Within transition-state theory on ωB97M-V//r2SCAN+rVV10, hydridodimethylaluminium adsorbed on a full inhibitor layer of (dimethylamino)trimethylsilane (bound by SiMe3(NMe2) + H* → SiC3H9* + C2H7N; 2.8 per nm²) on OH-terminated amorphous SiO$_{2}$ (4.1 OH nm⁻²) (1.45 nm² cell) (remark: not checked against measurements; one patch of a glass that a learned potential made; the slab has a lower form; with estimated vibrations) is found to have a k$_{B}$ T² d ln k$_{des}$/dT for molecular desorption at 250 °C of 0.89 eV, a log10 of the rate constant for non-dissociative desorption in s⁻¹ at 150 °C of 9.0, a log10 of the rate constant for non-dissociative desorption in s⁻¹ at 250 °C of 11.1 and a log10 of the rate constant for non-dissociative desorption in s⁻¹ at 350 °C of 12.4.
MoOCl4 adsorbed on OH-terminated amorphous HfO$_{2}$ (6.7 OH nm⁻²) (1.19 nm² cell) was studied in transition-state theory on r2SCAN+rVV10 (remark: not checked against measurements; includes a rearrangement of the surface; one patch of a glass that a learned potential made), where its k$_{B}$ T² d ln k$_{des}$/dT for molecular desorption at 250 °C equals 2.07 eV, its log10 of the prefactor of molecular desorption in s⁻¹ at 250 °C equals 17.8, its log10 of the rate constant for non-dissociative desorption in s⁻¹ at 150 °C equals -6.9, its log10 of the rate constant for non-dissociative desorption in s⁻¹ at 250 °C equals -2.2, its log10 of the rate constant for non-dissociative desorption in s⁻¹ at 350 °C equals 1.0 and its log10 of the rate constant for non-dissociative desorption in s⁻¹ at 450 °C equals 3.3.
Bis(ethylcyclopentadienyl)ruthenium adsorbed on a full inhibitor layer of benzenethiol (bound by PhSH → C6H5S* + ½ H2; 1.9 per nm²) on pristine Ru(0001) (1.57 nm² cell) was studied in transition-state theory on rev-vdW-DF2//r2SCAN+rVV10 (remark: not checked against measurements; with estimated vibrations), where its k$_{B}$ T² d ln k$_{des}$/dT for molecular desorption at 250 °C equals 0.58 eV, its log10 of the rate constant for non-dissociative desorption in s⁻¹ at 150 °C equals 11.4 and its log10 of the rate constant for non-dissociative desorption in s⁻¹ at 250 °C equals 12.7.